{"compound": "ScY4Sb5(100) surface", "space_group": "I4/m", "system": "film 4.8 angstroms in thickness", "method": "hybrid DFT (HSE06)", "ionization energy [eV]": 4.53}
{"compound": "MgTiO3", "space_group": "P-1", "system": "(010) surface, 9.7 Å film", "method": "sX-LDA", "ionization energy [eV]": 8.68}
{"compound": "rubidium hexafluorobromate (RbBrF6)", "space_group": "R-3m", "system": "(11-20) face, film 7.8 angstroms in thickness", "method": "TASK", "ionization energy [eV]": 8.40}
{"compound": "ZrMgN2(100) surface", "space_group": "Pnma", "system": "film 9.6 angstroms in thickness", "method": "optB86b-vdW", "ionization energy [eV]": 4.40}
{"compound": "Sr2Sb2Te(101) surface", "space_group": "I4/mmm", "system": "film 4.2 angstroms in thickness", "method": "DFT (r2SCAN)", "ionization energy [eV]": 3.37}
{"compound": "strontium telluride (SrTe)", "space_group": "P6_3/mmc", "system": "(10-10) face, film 8.0 angstroms in thickness", "method": "DFT (r2SCAN)", "ionization energy [eV]": 5.38}
{"compound": "La2Ti2O7", "system": "(110) film, about 12 Å thick (on the ordered crystal's own axes), with Se for the outermost O", "method": "DFT (PBEsol)", "ionization energy [eV]": 6.22}
{"compound": "BiNiLa(110) surface", "space_group": "F-43m", "system": "film 9.4 angstroms in thickness", "method": "r2SCAN+rVV10", "ionization energy [eV]": 3.42}
{"compound": "ScSeS(100) surface", "space_group": "P-1", "system": "film 7.4 angstroms in thickness", "method": "hybrid DFT (HSE06)", "ionization energy [eV]": 4.96}
{"compound": "CsPb2F5", "space_group": "I4/mmm", "system": "(100) surface, 9.4 Å film", "method": "hybrid DFT (HSE06)", "remark": "doubtful: the cells may differ in a second way, such as a distortion that only some of them made, so their differences needn't come from the stated change", "ionization energy [eV]": 6.37}
{"compound": "Zr3Hf2Se7Te3", "space_group": "Cm", "system": "two-dimensional (2D) nanosheet, 2-layer-thick film", "method": "r2SCAN+D3(BJ)", "ionization energy [eV]": 5.13}
{"compound": "InZnPS(11-20) surface", "space_group": "R3m", "system": "film 4.0 angstroms in thickness", "method": "DFT (PBEsol)", "ionization energy [eV]": 5.70}